First-principles data

Ge on Al's site next to a vacancy of Al in wurtzite AlN in P63mc (charge -1, spin 1/2, about Cs symmetry, nucleus: Al with 4 N at 1.87 to 1.91 Å, 1.87 Å from the atom with the most spin) was studied in PBEsol on HSE06 geometries (remark: the isotropic part lacks core polarization), where its isotropic hyperfine parameter a for ²⁷Al equals -20.4 MHz and its ²⁷Al dipolar hyperfine coupling b (A∥ = a_iso + 2b) equals 0.88 MHz.

A substitutional magnesium impurity at the aluminum site paired with a copper interstitial (Mg(Al)–Cu(i)) in sapphire (Al2O3) (charge -1, spin 1/2, about C3 symmetry, nucleus: Al with 3 O at 1.79 Å and 1 Cu at 2.12 Å, with the most spin) was studied in r²SCAN on HSE06 geometries (remark: this charge is never the stable one; the isotropic part lacks core polarization), where its isotropic hyperfine parameter a for ²⁷Al equals 1126 MHz and its ²⁷Al dipolar hyperfine coupling b (A∥ = a_iso + 2b) equals 32.9 MHz.